Simulation summary

When Pd at the Si position in beta-silicon nitride (charge +1, spin 1/2, about Cs symmetry, nucleus: N with 2 Si at 1.75 Å and 1 Pd at 1.83 Å, 1.83 Å from the atom with the most spin) is calculated with DFT-HSE06, the ¹⁴N A-tensor eigenvalue of smallest magnitude is 8.17 MHz, the principal component of A(¹⁴N) with the second-largest magnitude is -11.9 MHz, the A(¹⁴N) principal value (largest in magnitude) is 33.4 MHz and the core-polarization contribution to the ¹⁴N isotropic hyperfine coupling constant is -1.32 MHz.
When the S-vacancy pair (S(N)–V(Al)) in aluminum nitride (AlN) (charge 0, spin 1, about Cs symmetry, nucleus: N with 4 Al at 1.89 to 1.90 Å, 2.9 Å from the atom with the most spin, mean of 2 alike, the lower in isotropic coupling's size of 2 such) is calculated with DFT-HSE06, the ¹⁴N A-tensor eigenvalue of smallest magnitude is 0.82 MHz, the principal component of A(¹⁴N) with the second-largest magnitude is 0.83 MHz, the A(¹⁴N) principal value (largest in magnitude) is 3.55 MHz and the core-polarization contribution to the ¹⁴N isotropic hyperfine coupling constant is -0.81 MHz.